DFT results

formula; space group; case; theory; remark; result
hydroxylated monoclinic HfO₂(-111) surface (2.3 terminal OH/nm², 2.3 bridging OH/nm²); -; "surface O atom (bonded to 3 Hf, and to Hf of the adsorbate; 1.1 Å below the adsorbate-free surface's top heavy atom) beside intact adsorbed HfCl4, coverage 0.76 per nm²"; r²SCAN on r²SCAN+rVV10 geometries; "partly dissociated, with a bond stretched by over 18%; at best metastable, as a reacted form is lower; a bond of the surface opens"; "Bader charge of O (ground state) -1.37 e; Bader charge of O (with the core hole, counting its charge) -0.84 e"
HfZrO4; Pc; interstitial H, polar orthorhombic phase, Hf and Zr in alternate (001) planes, charge -1; r2SCAN; -; "Bader charge of O (one atom 2.6 Å from the defect's centre) -1.35 e; Bader charge of O (one atom 2.9 Å from the defect's centre) -1.33 e; Bader charge of Zr (one atom 3.1 Å from the defect's centre) 2.67 e; Bader charge of Hf (one atom 3.2 Å from the defect's centre) 2.65 e; Bader charge of O (one atom 3.6 Å from the defect's centre) -1.32 e; Bader charge of O (one atom 3.7 Å from the defect's centre) -1.34 e"
hydroxylated α-cristobalite SiO₂(101) (single silanols, 4.9 OH/nm²); -; "O atom (in H3O3Si; bonded to 2 O) of the adsorbed product of the step O-SiH3* + O3 → O-SiH2(OOOH)* (earlier: SiH3(NiPr2) binds at O-H and loses NiPr2 as HNiPr2), coverage 0.61 per nm²"; r²SCAN on r²SCAN+rVV10 geometries; "the product may have lower forms; less sure, as electrons probably drifted into a level that the hole pulls down"; "Bader charge of O (with the core hole, counting its charge) 0.05 e; adsorbate's gain of Bader electrons with the core hole (which overstates the charge transfer) 0.11"
OH-terminated amorphous Al₂O₃ (7.2 OH nm⁻²); -; "surface O atom (bonded to 2 H and Al; donating an H bond to O; level with the adsorbate-free surface's top heavy atom) beside reacted HCOOH (split into CHO2 (on Al) and H (on O)), coverage 0.90 per nm²"; r²SCAN on r²SCAN+rVV10 geometries; "one small patch, and a learned potential made the glass; the surface is metastable, as it has a lower form; other products may be lower"; "Bader charge of O (ground state) -1.36 e; Bader charge of O (with the core hole, counting its charge) -0.81 e"